Simulation summary

In replacing Al at the 180° (213̄0) DW in wurtzite-phase AlN, IDB* model, kink interval 2½ cells, step mechanism: kink motion, charge: 0, wall area per defect: 82 Å²
functional: PBEsol on r2SCAN+rVV10 geometries
remark: not checked against measurements
activation energy of the single wall step that crosses the defect, taken in the easier direction: 0.884 eV
harder-direction activation barrier for a domain-wall step across the defect: 0.895 eV
overall DW propagation barrier across the defect site (easier direction): 1.177 eV
overall barrier to wall passage through the defect, higher-barrier direction: 1.184 eV
barrier to domain-wall motion in the defect-free reference, same wall area: 0.940 eV

Hf in place of Zr at the 180° domain wall on (100) in polar orthorhombic (Pca21) ZrO2, with the tetragonal pattern reversed and the polar layers in register, charge 0, defect at (0, 0, 0) of the non-polar parent's cell, one defect per 51 Å² of wall, wall moving with oxygen crossing the cation plane
functional: HSE06 on r2SCAN+rVV10 geometries
remark: not checked against measurements
activation energy of the single wall step that crosses the defect, taken in the easier direction: 0.091 eV
harder-direction activation barrier for a domain-wall step across the defect: 0.110 eV
overall DW propagation barrier across the defect site (easier direction): 0.118 eV
overall barrier to wall passage through the defect, higher-barrier direction: 0.123 eV
barrier to domain-wall motion in the defect-free reference, same wall area: 0.079 eV

nitrogen substituted on the oxygen site at the 180° domain wall on (010) in ferroelectric Pca2_1 Hf₀.₅Zr₀.₅O₂, tetragonal distortion in antiphase across a Pbca-like boundary, polar layers not offset, cation planes alternating along the c axis, net charge -1, defect at nonpolar parent coordinates (0.25, 0.25, 0.25), O site of coordination number 4, 53 Å² of boundary per defect, boundary motion with O traversing the cation plane
functional: r2SCAN+rVV10
remark: not checked against measurements; uncorrected for its images' field, which can attract the wall
activation energy of the single wall step that crosses the defect, taken in the easier direction: 0.758 eV
harder-direction activation barrier for a domain-wall step across the defect: 0.765 eV
overall DW propagation barrier across the defect site (easier direction): 0.836 eV
overall barrier to wall passage through the defect, higher-barrier direction: 0.844 eV

aluminum substituted on the zirconium site at the 180° domain wall on (010) in ferroelectric Pca2_1 ZrO₂, tetragonal mode in antiphase across the wall, in-register polar layers (Pbca-like), -1 charge state, defect position (0, 0, 0) in nonpolar parent cell units, one defect every 54 Å² of wall, wall motion via oxygen crossing the cation layer
functional: r2SCAN+rVV10
remark: not checked against measurements; uncorrected for its images' field, which can attract the wall
activation energy of the single wall step that crosses the defect, taken in the easier direction: 0.503 eV
harder-direction activation barrier for a domain-wall step across the defect: 0.745 eV
overall DW propagation barrier across the defect site (easier direction): 0.885 eV
overall barrier to wall passage through the defect, higher-barrier direction: 0.892 eV